Simulation summary

Q: What does r2SCAN + SOC give for electrons in La2Cu2O2TeSe (P4mm)?
A: The S (600 K, doping 1e+18 cm⁻³) is -551 μV K⁻¹, the S (600 K, doping 1e+19 cm⁻³) is -354 μV K⁻¹, the S (600 K, doping 1e+20 cm⁻³) is -174 μV K⁻¹ and the S (600 K, doping 1e+21 cm⁻³) is -91 μV K⁻¹.

Q: What does DFT-r2SCAN give for Nb₂La₃N₆ (I4/mmm)?
A: The root-mean-square displacement of La along one axis at 298 K is 0.074 angstrom, the root-mean-square displacement of Nb along one axis at 298 K is 0.057 angstrom and the root-mean-square displacement of N along one axis at 298 K is 0.097 angstrom.

Q: What does r2SCAN+rVV10 give for Sb₂Se₂S (R3̄m)?
A: The nearest-neighbour Sb–Se distance is 2.78 angstrom and the nearest-neighbour Sb–S distance is 2.90 angstrom.

Task: estimate the DFT-r2SCAN result for RuNa₃H₇ (P4₂/mnm).
Answer: nearest-neighbour Ru–H distance 1.63 angstrom and nearest-neighbour Na–H distance 2.19 angstrom